When fcc Rh symmetric tilt Σ5 (210)/[001] GB with Ge solute (substituting for Rh 2.8 Å from the boundary plane, one solute atom per 0.81 nm²) is calculated with DFT-r2SCAN (remark: this method missed its lab check), the energy change on moving the solute from a substitutional site in bulk Rh to the segregation site is -0.13 eV.